ordered Hf0.5Zr0.5O2 (Pc, #7), oxygen divacancy (VO–VO), O site with Hf×2, Zr×1 at ⟨d⟩ = 2.11 Å plus O site with Hf×2, Zr×2 at ⟨d⟩ = 2.19 Å, spin moment 0 μB at q = +2, 1 μB at q = +1 by HISS (remark: a lower electronic state was found; the host also self-traps holes; such values missed their lab check) → vertical emission energy if radiative (hole capture at charge +1) 3.19 eV, vertical photoionization energy (hole release from charge +2) 5.77 eV
α-alumina (R-3c, #167), substitutional carbon on the aluminum site (CAl), spin-polarized, total moment 2 μB at charge state +3 and 1 μB at charge state +2 by r²SCAN (remark: one charge would lose its carrier to a band; such energies were too low in their lab check) → vertical emission energy if radiative (electron capture at charge +3) 6.71 eV, vertical photoionization energy (hole release from charge +3) 0.44 eV
anatase titanium dioxide (I4_1/amd, #141), substitutional nickel on the titanium site (NiTi), spin-polarized, total moment 2 μB at charge state +2 and 1 μB at charge state +1 by HISS (remark: the same atoms are lower as another defect; such values missed their lab check) → vertical emission energy if radiative (electron capture at charge +2) 1.95 eV
hexagonal lanthanum oxide (P-3m1, #164), substitutional copper on the lanthanum site (CuLa), spin-polarized, total moment 2 μB at charge state +2 and 1 μB at charge state +1 by HSE (remark: it has rearranged away from the named sites; the same atoms are lower as another defect; such energies were too low in their lab check) → vertical emission energy if radiative (electron capture at charge +2) 3.59 eV
rutile SnO2 (P42/mnm), Cd on Sn's site, net spin 1 μB at charge -1 and 0 μB at charge -2 by HSE (remark: such energies were too low in their lab check) → vertical emission energy if radiative (electron capture at charge -1) 0.91 eV, vertical photoionization energy (electron release from charge -2) 2.18 eV, vertical emission energy if radiative (hole capture at charge -2) 0.68 eV, vertical photoionization energy (hole release from charge -1) 1.95 eV
monoclinic ZrO2 (P21/c), interstitial N, net spin 0 μB at charge +3 and 1 μB at charge +2 by HISS (remark: the host also self-traps holes; such values missed their lab check) → vertical emission energy if radiative (hole capture at charge +2) 0.10 eV, vertical photoionization energy (hole release from charge +3) 3.04 eV
3C-silicon carbide, substitutional copper on the silicon site (CuSi), spin-polarized, total moment 2 μB at charge state -1 and 1 μB at charge state -2 by HISS (remark: the spin is unsure; such values missed their lab check) → vertical emission energy if radiative (electron capture at charge -1) 0.27 eV, vertical photoionization energy (electron release from charge -2) 0.88 eV, vertical emission energy if radiative (hole capture at charge -2) 1.88 eV, vertical photoionization energy (hole release from charge -1) 2.48 eV
baddeleyite-type hafnium oxide, carbon–silicon defect pair (CO–SiHf), at the O site with 4 Hf neighbors (average distance 2.20 Å), spin moment 1 μB in the +1 charge state and 0 μB in the 0 charge state by r²SCAN (remark: it has rearranged away from the named sites; one charge is never the lowest (negative U); such energies were too low in their lab check) → vertical emission energy if radiative (electron capture at charge +1) 0.69 eV, vertical photoionization energy (electron release from charge 0) 2.95 eV